DFT results

baddeleyite-type hafnia, P-on-O substitution, O site, CN = 3 (Hf), d_avg = 2.08 Å, M = 0 μB (q = +1), 1 μB (q = 0) by r2SCAN (remark: it has rearranged away from the named sites; a lower electronic state was found; one charge is never the lowest (negative U); the carrier changes its orbital on the way; such barriers missed their lab check, and real ones can be far lower) -> non-radiative electron-capture barrier by Marcus theory, starting from charge state +1 0.00 eV
diamond cubic silicon (space group Fd-3m), Zr in an interstitial position, total magnetic moment 2 μB for q = +2 and 3 μB for q = +1 by HSE06 (remark: the spin is unsure; such barriers missed their lab check, and real ones can be far lower) -> non-radiative electron-capture barrier by Marcus theory, starting from charge state +2 2.14 eV, Marcus activation energy for hole capture by the defect in charge state +1 0.13 eV
wurtzite GaN (space group P63mc), Re on Ga's site, net spin 1 μB at charge +3 and 2 μB at charge +2 by DD-r²SCAN (remark: such barriers missed their lab check, and real ones can be far lower) -> non-radiative electron-capture barrier by Marcus theory, starting from charge state +3 2.44 eV, classical barrier for hole capture at charge state +2 (configuration-coordinate diagram) 0.00 eV, Marcus activation energy for hole capture by the defect in charge state +2 0.00 eV
beta-silicon nitride (space group P6₃/m), vacancy on the N sublattice complexed with a vacancy on the Si sublattice, N site with 3 Si ligands, mean bond length 1.73 Å, net spin moment 1 μB when the charge is 0 and 0 μB when it is -1, metastable geometry at charge -1 by HSE06 (remark: such barriers missed their lab check, and real ones can be far lower) -> Marcus activation energy for hole capture by the defect in charge state -1 0.22 eV
4H-silicon carbide, Pt-on-Si substitution, at the h site of Si, total magnetic moment 1 μ_B for q = +1 and 2 μ_B for q = 0 by DD-r²SCAN (remark: the spin is unsure; such barriers missed their lab check, and real ones can be far lower) -> Marcus activation energy for hole capture by the defect in charge state 0 0.80 eV
carbon (C) (space group Fd-3m), substitutional F dopant, total magnetic moment 2 μB for q = -1 and 1 μB for q = -2 by HSE06 (remark: such barriers missed their lab check, and real ones can be far lower) -> non-radiative electron-capture barrier by Marcus theory, starting from charge state -1 0.00 eV
diamond-cubic Ge (space group Fd-3m), C on Ge's site next to a vacancy of Ge, net spin 1 μB at charge -1 and 2 μB at charge -2 by DD-r²SCAN (remark: the spin is unsure; depends on the cell's size; such barriers missed their lab check, and real ones can be far lower) -> non-radiative electron-capture barrier by Marcus theory, starting from charge state -1 0.44 eV
α-aluminum oxide, P-on-Al substitution, total magnetic moment 0 μB for q = 0 and 1 μB for q = -1 by r2SCAN (remark: other motions may carry the capture; from an extrapolated curve; such barriers missed their lab check, and real ones can be far lower) -> Marcus activation energy for hole capture by the defect in charge state -1 0.49 eV
beta-gallium(III) oxide, Hg-on-Ga substitution, Ga site, CN = 6 (O), d_avg = 2.00 Å, M = 2 μB (q = +1), 1 μB (q = 0) by DD-r²SCAN (remark: such barriers missed their lab check, and real ones can be far lower) -> non-radiative electron-capture barrier by Marcus theory, starting from charge state +1 2.45 eV
alpha-quartz silica, Cr-on-Si substitution, total magnetic moment 2 μB for q = 0 and 3 μB for q = -1 by r2SCAN (remark: such barriers missed their lab check, and real ones can be far lower) -> non-radiative electron-capture barrier by Marcus theory, starting from charge state 0 0.14 eV, Marcus activation energy for hole capture by the defect in charge state -1 1.20 eV
wurtzite aluminum nitride (space group P6₃mc), Si-on-N substitution, total magnetic moment 1 μB for q = +4 and 2 μB for q = +3 by r2SCAN (remark: it has rearranged away from the named sites; one charge is never the lowest (negative U); a lower electronic state was found; an unsure charge correction; one vibration describes it poorly; such barriers missed their lab check, and real ones can be far lower) -> non-radiative electron-capture barrier by Marcus theory, starting from charge state +4 1.42 eV, classical barrier for hole capture at charge state +3 (configuration-coordinate diagram) 0.22 eV, Marcus activation energy for hole capture by the defect in charge state +3 0.20 eV
monoclinic ZrO2 (space group P21/c), Ru on Zr's site, net spin 3 μB at charge +1 and 2 μB at charge 0 by DD-r²SCAN (remark: such barriers missed their lab check, and real ones can be far lower) -> non-radiative electron-capture barrier by Marcus theory, starting from charge state +1 2.44 eV